At the PBE0-D3(BJ)/SMD//B3LYP-D4 level, aqueous Zr-O scission with H<sub>2</sub>O<sub>2</sub> as the etching species (no O-O cleavage, Zr(OH)<sub>3</sub>-OZr(OH)<sub>3</sub> cluster for ZrO<sub>2</sub>) (alternative path (not the lowest found) with the incoming ligand adding to the metal first, 3 extra explicit waters, 1 M etchant) (remark: this method missed its lab check; the metal has fewer neighbors than in many solids, so may react far more easily than its film; the metal may hold too few waters; ωB97M-V's barriers on metals are below measured ones; forms with a further bridge, which can be much lower, were left out) shows a Gibbs free energy of activation ΔG‡ at 25 °C for the greatest climb from the reactants or any previously reached minimum of 64.8 kJ/mol. At the ωB97M-V/SMD//B3LYP-D4 level, the aqueous cleavage of the Si-O bond of Si(OH)3-OSO2OH (a cluster model of SiO2 in sulfuric acid) by OH⁻ (1 M etchant, 3 more waters treated explicitly, associative channel, distinct from the lowest-lying path found) (remark: this method missed its lab check) shows a Gibbs free energy of activation ΔG‡ at 25 °C for the greatest climb from the reactants or any previously reached minimum of 47.7 kJ/mol. At the PBE0-D3(BJ)/SMD//B3LYP-D4 level, the aqueous cleavage of the Si-N bond of Si(NH2)F2-N(SiH3)2 (a cluster model of silicon nitride) by HF2⁻ (3 further explicit waters, etchant at 1 mol/L, associative path) (remark: this method missed its lab check; probably overstates the barrier, as another protonated group would leave first; ωB97M-V's Si-N barriers are far below those from measured etch rates) shows a Gibbs free energy of activation ΔG‡ at 25 °C for the greatest climb from the reactants or any previously reached minimum (whether or not on the path) of 64.5 kJ/mol and a lg(k/s⁻¹) per bond from Eyring theory at 25 °C and c(etchant) = 1 mol/L of 1.5. At the LC-ωPBE-D3(BJ)/SMD//B3LYP-D4 level, the aqueous cleavage of the Si-N bond of Si(NH2)2F-NHSiH3 (a cluster model of silicon nitride) by acetic acid (3 further explicit waters, etchant at 1 mol/L, associative path) (remark: this method missed its lab check; probably overstates the barrier, as another protonated group would leave first; ωB97M-V's Si-N barriers are far below those from measured etch rates) shows a Gibbs free energy of activation ΔG‡ at 25 °C for the greatest climb from the reactants or any previously reached minimum of 52.5 kJ/mol and a lg(k/s⁻¹) per bond from Eyring theory at 25 °C and c(etchant) = 1 mol/L of 3.6. According to r²SCAN-D4/SMD//B3LYP-D4, the aqueous cleavage of the Si-O bond of Si(C2H5)(OH)2-OSiH3 (a cluster model of a low-k film or a silane's monolayer) by OH⁻ (3 further explicit waters, etchant at 1 mol/L, associative path) (remark: this method missed its lab check) has a Gibbs free energy of activation ΔG‡ at 25 °C for the greatest climb from the reactants or any previously reached minimum of 67.6 kJ/mol and a lg(k/s⁻¹) per bond from Eyring theory at 25 °C and c(etchant) = 1 mol/L of 1.0. According to LC-ωPBE-D3(BJ)/SMD//B3LYP-D4, the cleavage of the Ge–Si bond by aqueous HF<sub>2</sub>⁻ in the Ge(GeH<sub>3</sub>)<sub>2</sub>(OH)-SiH<sub>3</sub> cluster model of SiGe (1 M etchant, 3 more waters treated explicitly, associative channel, distinct from the lowest-lying path found) (remark: this method missed its lab check; ωB97M-V's barriers for Ge and SiGe are far above those from measured etch rates) has a Gibbs free energy of activation ΔG‡ at 25 °C for the greatest climb from the reactants or any previously reached minimum of 167.1 kJ/mol. According to LC-ωPBE-D3(BJ)/SMD//B3LYP-D4, the SiF<sub>3</sub>-OAs(OH)<sub>2</sub> + OH⁻ reaction in water (Si–O cleavage, cluster model of arsenic-doped oxide) (associative pathway, second alternative to the lowest one located, 3 additional explicit waters, etchant concentration 1 mol/L) (remark: this method missed its lab check) has a Gibbs free energy of activation ΔG‡ at 25 °C for the greatest climb from the reactants or any previously reached minimum of 62.5 kJ/mol. According to PBE0-D3(BJ)/SMD//B3LYP-D4, the aqueous cleavage of the Al-N bond of Al(OH)2(H2O)-NHAl(OH)2(H2O) (a cluster model of AlN) by HF with H3O⁺ (3 further explicit waters, etchant at 1 mol/L, its parts already together, a path on which the metal first binds the new group) (remark: this method missed its lab check; the metal has fewer neighbors than in many solids, so may react far more easily than its film; the metal may hold too few waters; ωB97M-V's barriers on metals are below measured ones; forms with a further bridge, which can be much lower, were left out) has a Gibbs free energy of activation ΔG‡ at 25 °C for the greatest climb from the reactants or any previously reached minimum of 73.6 kJ/mol and a log10(k<sub>Eyring</sub>/s⁻¹) per bond at 25 °C with 1 mol/L pre-associated etchant of -0.1. According to PBE0-D3(BJ)/SMD//B3LYP-D4, the aqueous cleavage of the Si-Si bond of Si(OH)-Si at a corner of a ten-atom cage cut from silicon and capped with H, as on a (111) face (a cluster model of silicon) by F⁻ (with 3 extra explicit water molecules and 1 M etchant, via an associative route) (remark: this method missed its lab check) has a Gibbs free energy of activation ΔG‡ at 25 °C for the greatest climb from the reactants or any previously reached minimum of 70.0 kJ/mol and a lg(k/s⁻¹) per bond from Eyring theory at 25 °C and c(etchant) = 1 mol/L of 0.5. At the PBE0-D3(BJ)/SMD//B3LYP-D4 level, Si-Cl cleavage in Si(SiH<sub>3</sub>)<sub>3</sub>-Cl by F⁻ (halogen-etched Si cluster model, aqueous) (1 further explicit water, etchant at 1 mol/L, associative path) (remark: this method missed its lab check; rough, as its top isn't a saddle; with so few waters the separated reactants lie too high, so the etchant seems too reactive) shows a Gibbs free energy of activation ΔG‡ at 25 °C for the greatest climb from the reactants or any previously reached minimum of 40.1 kJ/mol and a lg(k/s⁻¹) per bond from Eyring theory at 25 °C and c(etchant) = 1 mol/L of 5.8. According to PBE0-D3(BJ)/SMD//B3LYP-D4, the aqueous cleavage of the Sn-O bond of Sn(OH)3-OGa(OH)2(H2O) (a cluster model of an oxide of In, Ga, Zn or Sn, such as IGZO or ITO) by acid hydrolysis with H3O⁺ (microsolvated by 3 additional H2O, c(etchant) = 1 mol/L, bond hydrolysis) (remark: this method missed its lab check; the metal has fewer neighbors than in many solids, so may react far more easily than its film; the metal may hold too few waters; ωB97M-V's barriers on metals are below measured ones; forms with a further bridge, which can be much lower, were left out) has a Gibbs free energy of activation ΔG‡ at 25 °C for the greatest climb from the reactants or any previously reached minimum of 33.9 kJ/mol and a lg(k/s⁻¹) per bond from Eyring theory at 25 °C and c(etchant) = 1 mol/L of 6.8. According to ωB97M-V/SMD//B3LYP-D4, the reaction in which aqueous F⁻ cleaves the Si-Br bond of SiH<sub>3</sub>-Br (with 3 extra explicit water molecules and 1 M etchant, via an associative route) (remark: this method missed its lab check; rough, as its top isn't a saddle) has a Gibbs free energy of activation ΔG‡ at 25 °C for the greatest climb from the reactants or any previously reached minimum of 30.7 kJ/mol and a lg(k/s⁻¹) per bond from Eyring theory at 25 °C and c(etchant) = 1 mol/L of 7.4. According to PBE0-D3(BJ)/SMD//B3LYP-D4, the aqueous cleavage of the Zn-O bond of Zn(OH)(H2O)2-OZn(OH)(H2O)2 (a cluster model of an oxide of In, Ga, Zn or Sn, such as IGZO or ITO) by HO2⁻ (keeping its O-O bond) (3 additional explicit water molecules, 1 M etchant, pathway in which the metal first binds the incoming group) (remark: this method missed its lab check; the metal has fewer neighbors than in many solids, so may react far more easily than its film; the metal may hold too few waters; ωB97M-V's barriers on metals are below measured ones; forms with a further bridge, which can be much lower, were left out) has a Gibbs free energy of activation ΔG‡ at 25 °C for the greatest climb from the reactants or any previously reached minimum of 26.6 kJ/mol and a lg(k/s⁻¹) per bond from Eyring theory at 25 °C and c(etchant) = 1 mol/L of 8.1. According to r²SCAN-D4/SMD//B3LYP-D4, the aqueous cleavage of the Si-H bond of Si(OSiH3)2(SiH3)-H (a cluster model of silicon's native oxide) by HF2⁻ (3 further explicit waters, etchant at 1 mol/L, an alternative to the lowest path found, associative path) (remark: this method missed its lab check; rough, as a constrained structure stands in for a saddle) has a Gibbs free energy of activation ΔG‡ at 25 °C for the greatest climb from the reactants or any previously reached minimum of 100.2 kJ/mol. According to PBE0-D3(BJ)/SMD//B3LYP-D4, the aqueous cleavage of the Si-O bond of Si(OSiH3)(OH)F-OSiH3 (a cluster model of SiO2) by OH⁻ (3 further explicit waters, etchant at 1 mol/L, an alternative to the lowest path found, associative path) (remark: this method missed its lab check) has a Gibbs free energy of activation ΔG‡ at 25 °C for the greatest climb from the reactants or any previously reached minimum of 66.5 kJ/mol. According to ωB97M-V/C-PCM//B3LYP-D4, the cleavage of the Si–C bond in Si(CH<sub>2</sub>SiH<sub>3</sub>)<sub>2</sub>(OH)-CH<sub>2</sub>SiH<sub>3</sub> (model cluster for SiC or SiCO) by aqueous OH⁻ (with 3 extra explicit water molecules and 1 M etchant, via an associative route) (remark: this method missed its lab check) has a Gibbs free energy of activation ΔG‡ at 25 °C for the greatest climb from the reactants or any previously reached minimum of 114.1 kJ/mol and a lg(k/s⁻¹) per bond from Eyring theory at 25 °C and c(etchant) = 1 mol/L of -7.2. At the r²SCAN-D4/SMD//B3LYP-D4 level, the aqueous oxidation of the Ge-Ge bond of GeH(GeH3)F-GeH3 (a cluster model of germanium) by H2O2 (3 further explicit waters, etchant at 1 mol/L, an alternative to the lowest path found, one-step oxidation) (remark: this method missed its lab check; ωB97M-V's barriers for Ge and SiGe are far above those from measured etch rates) shows a Gibbs free energy of activation ΔG‡ at 25 °C for the greatest climb from the reactants or any previously reached minimum of 93.1 kJ/mol. At the ωB97M-V/C-PCM//B3LYP-D4 level, the aqueous cleavage of the Si-N bond of Si(OSiH3)3-NHSiH3 (a cluster model of silicon oxynitride) by F⁻ (3 further explicit waters, etchant at 1 mol/L, associative path) (remark: this method missed its lab check; ωB97M-V's Si-N barriers are far below those from measured etch rates) shows a Gibbs free energy of activation ΔG‡ at 25 °C for the greatest climb from the reactants or any previously reached minimum of 82.6 kJ/mol and a lg(k/s⁻¹) per bond from Eyring theory at 25 °C and c(etchant) = 1 mol/L of -1.7. At the ωB97M-V/SMD//B3LYP-D4 level, Si–C scission (cluster: Si(OH)<sub>2</sub>F-CH<sub>3</sub>, model for: low-k OSG, etchant: aq. OH⁻) (with 3 extra explicit water molecules and 1 M etchant, via an associative route) (remark: this method missed its lab check) shows a Gibbs free energy of activation ΔG‡ at 25 °C for the greatest climb from the reactants or any previously reached minimum of 135.3 kJ/mol, a lg(k/s⁻¹) per bond from Eyring theory at 25 °C and c(etchant) = 1 mol/L of -10.9 and a per-bond log_10(k<sub>TST</sub>/L mol⁻¹ s⁻¹) at 25 °C in the dilute limit of -8.5. At the PBE0-D3(BJ)/SMD//B3LYP-D4 level, the aqueous wet-etch step in which water breaks the Ge-H bond of the germanium model cluster Ge(GeH<sub>3</sub>)<sub>2</sub>(OH)-H (3 additional explicit water molecules, pure water, associative pathway, not the lowest one found) (remark: this method missed its lab check; ωB97M-V's barriers for Ge and SiGe are far above those from measured etch rates) shows a Gibbs free energy of activation ΔG‡ at 25 °C for the greatest climb from the reactants or any previously reached minimum of 152.7 kJ/mol. According to LC-ωPBE-D3(BJ)/SMD//B3LYP-D4, the aqueous cleavage of the Ga-N bond of [Ga(OH)3-NH2]⁻ (a cluster model of GaN in an alkali) by acid hydrolysis with H3O⁺ (microsolvated by 3 additional H2O, c(etchant) = 1 mol/L, bond hydrolysis) (remark: this method missed its lab check; the metal has fewer neighbors than in many solids, so may react far more easily than its film; the metal may hold too few waters; ωB97M-V's barriers on metals are below measured ones) has a Gibbs free energy of activation ΔG‡ at 25 °C for the greatest climb from the reactants or any previously reached minimum of 43.2 kJ/mol and a lg(k/s⁻¹) per bond from Eyring theory at 25 °C and c(etchant) = 1 mol/L of 5.2. According to LC-ωPBE-D3(BJ)/SMD//B3LYP-D4, the breaking of the Si-N bond by H<sub>2</sub>F<sub>3</sub>⁻(aq) in SiN_x modeled as the cluster Si(NHSiH<sub>3</sub>)<sub>3</sub>-NH<sub>2</sub> (with 3 extra explicit water molecules and 1 M etchant, via an associative route) (remark: this method missed its lab check; ωB97M-V's Si-N barriers are far below those from measured etch rates) has a Gibbs free energy of activation ΔG‡ at 25 °C for the greatest climb from the reactants or any previously reached minimum of 31.7 kJ/mol and a lg(k/s⁻¹) per bond from Eyring theory at 25 °C and c(etchant) = 1 mol/L of 7.2. According to PBE0-D3(BJ)/SMD//B3LYP-D4, the aqueous oxidation of the Si-Si bond of SiH(OSiH3)(SiH3)-SiH3 (a cluster model of silicon's native oxide) by H2O2 (microsolvated by 3 additional H2O, c(etchant) = 1 mol/L, oxidation in multiple steps) (remark: this method missed its lab check) has a Gibbs free energy of activation ΔG‡ at 25 °C for the greatest climb from the reactants or any previously reached minimum of 81.2 kJ/mol and a lg(k/s⁻¹) per bond from Eyring theory at 25 °C and c(etchant) = 1 mol/L of -1.4. According to LC-ωPBE-D3(BJ)/SMD//B3LYP-D4, Si–O bond cleavage in Si(OSiH<sub>3</sub>)<sub>3</sub>-OH (a cluster model of SiO<sub>2</sub>) by F⁻ in aqueous solution (with 3 extra explicit water molecules and 1 M etchant, via an associative route) (remark: this method missed its lab check) has a Gibbs free energy of activation ΔG‡ at 25 °C for the greatest climb from the reactants or any previously reached minimum of 97.7 kJ/mol and a lg(k/s⁻¹) per bond from Eyring theory at 25 °C and c(etchant) = 1 mol/L of -4.3.